Calculated properties

DFT-r2SCAN run on tetragonal Na2RhP2 [P4/mbm] finished: ħω_p (intraband, unscreened) = 3.54 eV, lowest principal unscreened plasma frequency = 2.30 eV, lowest plasmon energy ħω_pl = 1.09 eV, optical transparency window width ΔE above the plasmon = 0.01 eV, solar absorptance of an opaque sample = 67 %, T_vis of a 10 nm film = 51 %
r²SCAN+rVV10 run on orthorhombic Rb5AsSe4Cl2 [Amm2] finished: shortest As–Se bond length = 2.31 Å, shortest Rb–Cl bond length = 3.27 Å
DFT-r2SCAN run on V2MnCo9 [P4/mmm] finished: energy width ΔE of the hyperbolic window = 0.00 eV, mean interband ε″ (800–2500 nm) = 58
DFT-r2SCAN run on hexagonal TaIrGa [P-6m2] finished: real part of the dielectric constant at a wavelength of 633 nm = 17, ε″(633 nm) = 10